Calculated properties

## AlGa3N4 (Pm-3m)
r²SCAN results
ρ: 6.635 g cm⁻³
mean nearest-neighbour distance: 2.091 Å
lattice constant a: 4.182 Å
average bond length from Al to its 6 closest atoms: 2.091 Å
average bond length from Ga to its 6 closest atoms: 2.091 Å